Calculated properties

formula  symmetry  method  remark  result
AgMo$_2$O$_7$  P2$_1$  r²SCAN+U  -  energy relative to competing phases 54 meV/atom
Mg3Al4As6S8Br2  P-3m1  r²SCAN+rVV10  -  energy relative to competing phases 34 meV/atom
ZnInGaP$_4$H$_4$  I-4  hybrid DFT (HSE06)  -  energy relative to competing phases 27 meV/atom
BaLaScRuSiO$_3$  P4/nmm  DFT (r2SCAN)  -  energy relative to competing phases -1 meV/atom; Fermi-level density of states 0.22 per eV per atom
La$_2$AlRhO$_6$  R-3  DFT (r2SCAN)  -  energy relative to competing phases 18 meV/atom
Rb$_2$Na$_4$Ba$_6$Sr$_3$Te$_{12}$  P-3m1  vdW-DF-cx  -  energy relative to competing phases 48 meV/atom
SrCdB$_8$O$_{14}$  Pm  DFT (r2SCAN)  -  energy relative to competing phases 20 meV/atom
CdSnAs$_2$  P2/m  r²SCAN+rVV10  -  energy relative to competing phases 72 meV/atom
Pb2Ta2O7  C2  r²SCAN+rVV10  -  energy relative to competing phases 42 meV/atom
Li$_2$Mg$_{30}$Zn$_8$O$_{39}$  P-4m2  DFT (r2SCAN)  -  energy relative to competing phases 41 meV/atom
TaPt  P4/mmm  DFT (r2SCAN)  -  energy relative to competing phases -16 meV/atom; Fermi-level density of states 0.50 per eV per atom
SrCa$_2$SnTe$_4$  Fmm2  DFT (r2SCAN)  -  energy relative to competing phases 26 meV/atom
Th$_2$CAs  R-3m  r²SCAN+rVV10  -  energy relative to competing phases 5 meV/atom; Fermi-level density of states 0.45 per eV per atom
Hf$_2$N$_2$Po  P2$_1$/c  DFT (r2SCAN)  with spin-orbit coupling  energy relative to competing phases 84 meV/atom
CsY$_3$Hf$_2$Zr$_2$N$_8$  R-3m  r²SCAN+rVV10  -  energy relative to competing phases 43 meV/atom; cohesive energy E$_c$ 6.70 eV per atom; Fermi-level density of states 0.15 per eV per atom
NaNbO$_3$  P2/c  DFT (r2SCAN)  -  energy relative to competing phases 58 meV/atom
H$_2$Si$_2$O$_3$  C2  r²SCAN+D4  -  energy relative to competing phases 27 meV/atom
Bi$_5$As$_{11}$O$_{23}$  P1  r²SCAN+rVV10  -  energy relative to competing phases 33 meV/atom
Ta2Te3  P63/mmc  r²SCAN+rVV10  -  energy relative to competing phases 105 meV/atom; Fermi-level density of states 0.37 per eV per atom
TiTa$_{11}$WSi$_3$B$_{14}$  Pmmn  DFT (r2SCAN)  -  energy relative to competing phases 14 meV/atom; cohesive energy E$_c$ 7.49 eV per atom; Fermi-level density of states 0.20 per eV per atom
NaNi$_{17}$CuIn$_{36}$Sn$_5$  P1  DFT (r2SCAN)  -  energy relative to competing phases 28 meV/atom; Fermi-level density of states 0.19 per eV per atom
Ta$_6$Ga$_2$Ge$_9$As  C2  DFT (r2SCAN)  -  energy relative to competing phases 48 meV/atom; cohesive energy E$_c$ 5.30 eV per atom; Fermi-level density of states 0.34 per eV per atom
PtTh$_2$N$_2$  P-3m1  r²SCAN+D4  with spin-orbit coupling  energy relative to competing phases 60 meV/atom
Ti4Hg2TlC3  R3m  DFT (r2SCAN)  -  energy relative to competing phases 49 meV/atom; Fermi-level density of states 0.44 per eV per atom
Pb$_{35}$Bi$_2$Ti$_{11}$O$_{72}$  Pm  r²SCAN+rVV10  with spin-orbit coupling  energy relative to competing phases 131 meV/atom
Mg$_2$Zn$_{16}$P$_6$Se$_9$  F222  r²SCAN+rVV10  -  energy relative to competing phases 44 meV/atom
Nb$_3$WIr$_2$Pt$_6$  Pmm2  DFT (r2SCAN)  -  energy relative to competing phases 41 meV/atom; Fermi-level density of states 0.52 per eV per atom
WNi$_6$Sn  P2$_1$/m  DFT (r2SCAN)  -  energy relative to competing phases 31 meV/atom; Fermi-level density of states 0.56 per eV per atom
Hf$_3$Zr$_3$W$_4$N$_6$S$_8$Br$_4$F$_2$  R3  DFT (r2SCAN)  -  energy relative to competing phases 21 meV/atom
ScBO3  C2/c  DFT (r2SCAN)  -  energy relative to competing phases 24 meV/atom
IrV$_3$O$_9$  P6$_3$/mmc  r²SCAN+U  -  energy relative to competing phases 23 meV/atom
Ba$_2$PdH$_4$  Pnma  r²SCAN+rVV10  -  energy relative to competing phases 44 meV/atom